* ScFe2CP (space group Cmcm, #63), neutral vacancy on the Fe sublattice (V_Fe), 30-atom cell, μi = μi(pure element): LDA (remark: doubtful: it includes the strain energy of another functional's geometry) formation energy 2.94 eV
* Pd2Te, (001)-oriented film, ~12 Å thick, outermost Pd replaced by Ni: HSE06 workfunction 4.42 eV
* (11-20)-oriented InAl3PAs3 surface (space group P3m1, #156), 10.1-Å-thick slab: N12 electron affinity χ 3.55 eV
* ZrNi2Si2 (space group I4/mmm, #139): r2SCAN-L average DOS within approximately ±0.4 eV of the Fermi level 0.607 states/eV per atom
* HfTiSSe3, 2D form: HSE12 ionization potential (IP) 6.06 eV
* YSc4 (space group I4/m, #87): r²SCAN calculated band gap 0.00 eV
* Mg3Au2In (space group P4/mmm), (101) surface, 9.5 Å film: HSE06 workfunction 3.84 eV
* Y4Hf2AsP5 (space group C2/m, #12): r²SCAN formation energy from the elements -1.71 eV per atom
* Ti4Fe5Al (space group P4/mmm, #123), neutral vacancy on the Al sublattice (V_Al), calculated in a cell of 40 atoms: r²SCAN (remark: doubtful: a label or description may not fit the structure that was computed) mean radial shift ⟨Δr⟩ of the defect's first neighbours (negative if inward) -0.075 Å
* CrCo3 (space group I4/mmm): SevenNet-0 (machine-learned potential) formation energy from the elements -0.01 eV per atom
* Ta2NbIn2Se6 (space group C2, #5), Pb atom occupying a Ta lattice site (Pb_Ta), 1/6 substitution: PET-OMat-S (machine-learned potential) substitution energy E_sub 3.12 eV
* fluorite-type PtSn2, Ru atom occupying a Pt lattice site (Ru_Pt), 1/8 substitution: r²SCAN length of lattice vector a 6.448 Å, average distance from the impurity site to the 8 nearest atoms 2.737 Å, ΔV_atom/V_atom -1.518 %